{"compound": "(001) alpha-FeP4 surface", "space_group": "P21/c", "system": "top layer P, then 2 P and P", "method": "DFT-r2SCAN", "work function [eV]": 5.03}
{"compound": "(0001) MoSn2 surface", "space_group": "P6222", "system": "top layer Sn, then 2 Mo", "method": "DFT-r2SCAN", "work function [eV]": 4.56}
{"compound": "(101) Pt3Sb surface", "space_group": "I4/mmm", "system": "top layer a half layer of Sb, then Pt", "method": "DFT-r2SCAN", "work function [eV]": 4.71}
{"compound": "(001) Sc7GeS5 surface", "space_group": "Cmcm", "system": "top layer a half layer of S, then Sc", "method": "DFT-r2SCAN", "work function [eV]": 3.87}